DFT results

When Zr3CeO8 (Pm-3m) is calculated with RPBE (remark: doubtful: it includes the strain energy of another functional's geometry), the mixing enthalpy with respect to Fm-3m CeO2 and Fm-3m ZrO2 is 33.34 meV per atom.